Calculated properties

## amorphous In-Ga-Zn oxide (In:Ga:Zn = 4:1:1), O atom (neighbours Ga at 1.85 Å (which has 3 O), Zn at 2.04 Å (4 O), Ga at 2.09 Å (5 O), In at 2.21 Å (5 O); 2.8 Å from the defect) at an O vacancy (charge +1; the missing O was bonded to 1 In, 1 Ga and 2 Zn; nearest metals Ga at 1.7 Å, Zn at 2.3 Å, In at 2.4 Å, Zn at 2.5 Å and Zn at 3.3 Å)
LAK on r²SCAN geometries results
remark: not checked against measurements; a learned potential made the glass; it may ionize in a larger cell; this form is never the stable one in HSE06
one-third of the trace of the ¹⁷O hyperfine tensor: -46.2 MHz
smallest-magnitude principal component of the oxygen-17 hyperfine interaction: -37.2 MHz
¹⁷O HFC tensor principal value of intermediate magnitude: -37.3 MHz
¹⁷O hyperfine principal value (largest in magnitude): -64.0 MHz

## an O vacancy near the interface of HfO2/SiO2 on Si(110), 2.5 Å into the amorphous SiO2 from interface 1, the upper (110) face of Si against SiO2, at a site bonded to 2 Si, Fermi level at the VBM of Si, against O2 molecules
DFT-HSE06 results
remark: one site in one model; not converged with the cell's size; not checked against measurements
defect formation energy E_f for q = +2: 4.95 eV
defect formation energy E_f for q = +1: 6.28 eV

## a-HfO2 slab with 6.7 surface OH per nm², reaction [C5H7O2]* + Hf(NEtMe)4 → NEtMe* + [C5H7O2]Hf(NEtMe)3* (Hf(NEtMe)4 = tetrakis(ethylmethylamido)hafnium) at a full inhibitor layer of acetylacetone (enol) (bound by Hacac + OH* → C5H7O2* + H2O; 3.3 per nm²), less one molecule per cell,, 1.19 nm² surface unit cell
r²SCAN+rVV10 results
remark: not checked against measurements; from a constrained structure, not a true saddle; one patch of a glass that a learned potential made
energy of the transition state with respect to the separated reactants: 1.26 eV

## quartz (SiO2) [#154], complex formed by an As dopant on a Si site and a P dopant on a Si site (AsSi–PSi), charge -1, spin 1/2, about C1 symmetry, nucleus: Si with 4 O at 1.59 to 1.63 Å, 3.11 Å from the atom with the most spin
DFT-HSE06 results
remark: this charge is never the stable one; the isotropic part lacks core polarization
isotropic hyperfine constant a(²⁹Si): -14.7 MHz
axial component b of the ²⁹Si hyperfine tensor (A∥ = a + 2b): -1.31 MHz

## Cu interstitial in a-HfO2, charge state +1, EF at midgap, averaged over the lowest-energy site of each cell
DD-PBE0 on r²SCAN geometries results
remark: not checked against measurements; a learned potential made the glass; the glass settled further in some cells
E_sol (ref. free Cu atom): -2.50 eV

## diamond cubic Si [Fd-3m], Zn on Si's site next to interstitial F, charge +1, spin 1, about Cs symmetry, nucleus: F with 1 Si at 1.64 Å and 1 Zn at 2.09 Å, part of the defect, 3.1 Å from the atom with the most spin
DFT-HSE06 results
remark: the ground state is unsure; not fully relaxed; sensitive to the k-mesh; in a test radical the isotropic part was over 25% off the all-electron value
Fermi contact hyperfine constant for ¹⁹F: -9.19 MHz
b(¹⁹F) in A∥ = a + 2b: -3.61 MHz

## Si at the (11-23)[1-100] symmetric tilt grain boundary in hcp Ru, 1.21 solute atoms per nm²
RPBE results
remark: the same calculation in r2SCAN missed its lab check
lowest segregation energy E_seg,min with respect to the most stable solute site in bulk Ru (negative if bound): -0.97 eV

## adsorbate-free Ge(001)-(2×1) strained biaxially by −1.5% in the surface plane, reaction GeH4(g) → GeH3* + H* (dissociative adsorption) at the two atoms of one dimer (bare Ge and bare Ge), surface cell area 2.48 nm²
r²SCAN+rVV10 results
TS distance between the two Ge atoms that become bonded: 2.88 Å
TS distance between the H and Ge atoms that become bonded: 1.68 Å
transition-state interatomic distance of the Ge–H bond broken in the reaction: 1.85 Å
lower bound on the magnitude of the imaginary frequency at the transition state: 319 cm^-1

## adsorbed N2O on hydroxylated anatase-TiO2(001), 4.7 terminal OH/nm², non-dissociative adsorption, θ = 0.78 nm⁻²
r²SCAN+rVV10 results
remark: not checked against measurements; the real surface's reconstruction is left out
adsorbate binding energy Eb (more negative = stronger binding): -0.37 eV

## Al(Me-amd)(CH3)2* dissociation into Al(Me-amd)(CH3)* and CH3* on Al/Rh-terminated RhAl(110), Me-amd: N,N'-dimethylacetamidinate
RPBE//rev-vdW-DF2 results
apparent activation energy relative to the gas-phase reactant: 0.46 eV

## a-InGaZnO (In:Ga:Zn = 2:1:1), H atom (neighbours Zn at 1.90 Å (which has 4 O), In at 2.02 Å (5 O), In at 2.19 Å (4 O); nearest O at 2.73 and 2.82 Å) at an O vacancy holding two H (charge 0; as two H on metals; the missing O was bonded to 2 In and 2 Zn; nearest metals Zn at 2.0 Å, In at 2.1 Å, In at 2.2 Å, Zn at 2.5 Å and Zn at 3.4 Å)
LAK on r²SCAN geometries results
remark: such values missed their lab check, which had only other elements; a learned potential made the glass
²H quadrupole coupling constant C_Q: -0.027 MHz
ηQ: 0.20

## the reaction CHCCHCHCCH* → CHCCHCHCC* + H* on Mo(111)
harmonic transition-state theory on optB88-vdW//rev-vdW-DF2 results
remark: the same calculation in rev-vdW-DF2 missed its lab check on barriers
base-10 logarithm of the forward reaction rate constant in s⁻¹ at 200 °C: 8.0
base-10 logarithm of the forward reaction rate constant in s⁻¹ at 300 °C: 8.9
base-10 logarithm of the forward reaction rate constant in s⁻¹ at 400 °C: 9.6
lg(k_rev/s⁻¹) at 300 °C, site-normalised, unit coverages: 5.5
log10 of the fraction of gas-phase collisions with the surface that lead to reaction at 300 °C: 0.0

## formation of TiCl2* and CH3* from Ti(CH3)Cl2* on (021)-oriented C49-TiSi2 with silicon termination (axis convention a < c < b)
r²SCAN+rVV10//rev-vdW-DF2 results
remark: the same calculation in rev-vdW-DF2 missed its lab check; the surface itself rearranges
intrinsic activation energy of the surface step, from the adsorbed reactant: 0.27 eV

## AlMe3 adsorbed on bare Cu2O(111), coverage 0.81 per nm², intact
ωB97M-V//r²SCAN+rVV10 results
remark: not checked against measurements; counts from the monomer, though the vapour can be largely dimers; at best metastable, as a reacted form is lower in r2SCAN+rVV10
adsorbate binding energy Eb (more negative = stronger binding): -2.63 eV

## monoclinic (P21/c) ZrO2 with Y on 6.25% of the cation sites and compensating vacancies on 1.56% of the O sites, clamped to the polar phase's (001) plane at 0% biaxial strain, in its own lowest orientation, one quasi-random Zr30Y2O63 cell
r²SCAN+rVV10 results
mean Bader charge on Y atoms: 2.24 e
mean Bader charge on Zr atoms: 2.68 e
mean Bader charge on O atoms: -1.35 e

## cubic Laves phase ZrMo2
r²SCAN + Boltzmann transport with electron-phonon scattering results
remark: this method missed its lab check
electron-phonon resistivity ρe-ph at T = 295 K: 12.9 uOhm cm
electron mean free path λ at 295 K, from the ρλ product and the phonon-limited resistivity: 9.34 nm

## RhCp adsorbed on Rh(111) precovered with 7.9 CO per nm², 1.01 nm² surface supercell
rev-vdW-DF2 results
net Bader charge of the adsorbate: 0.62 e
ΔΦ (after minus before adsorption): -1.31 eV
highest harmonic wavenumber of the adsorbate: 3160 cm^-1

## adsorbate-free Cu (111) facet, O atom (bonded to H and C) of intact adsorbed HCOOH, surface coverage 1.14 nm⁻²
RPBE ΔSCF on r²SCAN+rVV10 geometries results
Fermi-referenced O 1s XPS binding energy calibrated to a single measured peak: 533.53 eV

## hydrogenated amorphous silicon carbide (SiC:H) with 42% H (modelled as Si40C44H60), reaction Si-CH3 + HCl → Si-Cl + CH4 of one molecule with one Si-CH3 bond, at one 1.89 Å bond picked as typical, with the attacked Si bonded to 4 C, and the leaving C to 3 H and 1 Si at angles of 111°, 111° and 112° to the bond
rev-vdW-DF2 on r²SCAN+rVV10 geometries results
remark: not checked against measurements; the glass is a bond-switching model
pre-reactive complex energy relative to the separated reactants (free molecule and empty glass): 0.77 eV

## gaseous SnCl3(NEt2), name: trichloro(diethylamido)tin
ωB97M-V//ωB97X-D3(BJ) results
anion energy change on optimisation from the neutral molecule's geometry: -1.43 eV

## bare (110) face of tungsten, reaction Hf(NMe2)4 → C8H23HfN4* + H* (by C-H scission; Hf(NMe2)4 = tetrakis(dimethylamido)hafnium) at a full inhibitor layer of bis(dimethylamino)dimethylsilane (bound by SiMe2(NMe2)2 → SiC4H12N* + C2H6N*; 1.3 per nm²), less one molecule per cell,, 1.48 nm² surface unit cell
r²SCAN+rVV10 results
remark: not checked against measurements
energy of the transition state with respect to the separated reactants: -2.05 eV
activation barrier relative to the adsorbed state: 0.38 eV
inhibitor-induced shift in transition-state energy (inhibited minus uninhibited surface, each at its best site): 1.57 eV
energy of the adsorbed products relative to the separated reactants: -2.94 eV

## a 2-atom Ni cluster on bare AlN(10-10), lowest form found, unreacted with the surface
rev-vdW-DF2 results
remark: the same calculation in r2SCAN+rVV10 missed its lab check
binding energy per atom relative to isolated adatoms (positive = bound): 0.64 eV
energy to remove one atom from the cluster as an isolated adatom: 1.29 eV
energy per atom relative to the bulk metal: 1.37 eV

## the gas-phase reaction NHBr2 → NBr2 + H
a collision-limit estimate on ωB97M(2)//PBE0-D3(BJ) results
remark: not checked against measurements
upper bound on log10(k∞/s⁻¹) at 200 °C: -21.9
upper bound on log10(k∞/s⁻¹) at 300 °C: -15.2
upper bound on log10(k∞/s⁻¹) at 400 °C: -10.5

## gas-phase ion-pair formation e⁻ + SeH(NHMe) → SeH⁻ + NHMe⁺ (rearranged) + e⁻
B2GP-PLYP-D3(BJ)//ωB97X-D3(BJ) results
remark: not checked against measurements
thermochemical threshold at 0 K: 6.04 eV

## 4H-SiC [P63mc], B on C's site next to a vacancy of Si, 4H polytype, charge -3, on the Si site with 4 C at 1.88 to 1.89 Å and the C site with 4 Si at 1.88 to 1.90 Å, atom: B with 3 Si at 1.93 to 1.95 Å, part of the defect
DFT-r2SCAN results
QTAIM atomic charge of B in the ground state: -1.76 e

## Ge + Kr system (two neutral atoms in free space), lowest electronic state found, head-on collision, vs. center-of-mass energy
scalar-relativistic PBE0 results
remark: not checked against measurements
distance of closest approach r0 at E = 1000 eV: 0.609 Å
distance of closest approach r0 at E = 3000 eV: 0.4229 Å

## native oxide of molybdenum, modeled as amorphous MoO3 with 4.1 OH per nm², reaction MoCp2H2 → MoH(C5H5)2* + H* (MoCp2H2 = bis(cyclopentadienyl)dihydridomolybdenum), 1.46 nm² surface unit cell, gas-phase pressure of 10 Pa
transition-state theory on HSE06-D3(BJ)//r²SCAN+rVV10 results
remark: r2SCAN+rVV10 missed its lab check on sticking probabilities; one patch of a glass that a learned potential made; the path was followed in a higher electronic state; with estimated vibrations
activation energy of the reaction from the adsorbed state, from the local Arrhenius slope at 250 °C: 1.56 eV
log10 of the rate constant from the adsorbed state in s⁻¹ at 250 °C: -1.2
log10 kr (reverse reaction, kr in s⁻¹) at 250 °C: 11.1
log10 of the site-normalised forward rate (s⁻¹) at 250 °C, reverse step neglected: -1.2

## the gas-phase dissociation GeCl3(SMe) → GeCl2(SMe) + Cl
ωB97M-V//ωB97X-D3(BJ) results
remark: not checked against measurements
BDE(0 K): 3.79 eV

## perovskite CaTiO3 with 5 Zr for Ti in 8 formula units, one quasi-random cell, stress-free, space group P1, pseudocubic axes a ≤ b ≤ c
DFT-PBEsol results
remark: the same calculation in r2SCAN+rVV10 missed its lab check; the cell is polar, so this may be a frozen ferroelectric's response
polar soft-mode frequency ωSM along a: 193 cm^-1
ω_soft (E ∥ b): 73 cm^-1
c-axis soft-mode frequency: 176 cm^-1
ratio of the soft-mode dielectric strength to the ionic permittivity along a: 0.32
soft-mode fraction of the ionic dielectric tensor component ε_ion,bb: 0.30
soft-mode fraction of the ionic dielectric constant along c: 0.12

## CH3COOH + Si(OH)(OSiH3)3 → Si(OH)(OSiH3)2(OC(O)(CH3)) + SiH3(OH) in water, non-ionized species at 1 mol·L⁻¹ in pure water, solvent not modeled explicitly
LC-ωPBE-D3(BJ)/SMD//B3LYP-D4 results
remark: checked against only a few measurements
Gibbs free energy of reaction at 25 °C: 29.6 kJ/mol

## adsorbed N(CH3)2 layer on the Si-terminated (210) surface of HfSi (lattice constants b < c < a), 1.07 nm² surface supercell
optB88-vdW//rev-vdW-DF2 results
remark: not checked against measurements; the surface itself rearranges
ΔEf per adsorbate at θ = 6.5 nm⁻² (ref. CH4(g), NH3(g), H2(g)): 1.66 eV

## a-InGaZnO (In:Ga:Zn = 2:3:1), O atom (bonded to 3 In and 1 Zn; 2.51 Å from the defect) at an O vacancy holding two H (charge +2; as one H on metal and a hydroxyl; the missing O was bonded to 2 In, 1 Ga and 1 Zn; nearest metals Ga at 1.8 Å, In at 2.2 Å, Zn at 2.5 Å, In at 2.5 Å and In at 3.6 Å)
HSE06 on r²SCAN geometries results
remark: such values missed their lab check; a learned potential made the glass
C_Q(¹⁷O): 3.14 MHz